DFT results

Q: What does r2SCAN give for orthorhombic ordered BaSe0.25S0.25Te0.5 (Pmm2, orthorhombic)?
A: The enthalpy of formation is -2.24 eV per atom.